Calculated properties

Compound & Space group & System & Theory & Result \\
\hline
MgY2F8 & No. 12 & - & HSE06+BSE & Eb^exc of the direct-exciton ground state 2.273 eV; lowest dipole-allowed exciton energy 7.644 eV; n at 589 nm including e–h interaction 1.585 \\
In2BiO2 & No. 69 & - & LDA & V/N 18.4 Å3/atom \\
MoN2 & No. 194 & uniaxial [11-20] strain of +2.4%, laterally clamped & DD-RSH-CAM & theoretical band gap 1.28 eV \\
NiCu2 & No. 164 & +2.25% uniaxial strain parallel to [11-20] & LDA & V/N 10.7 Å3/atom \\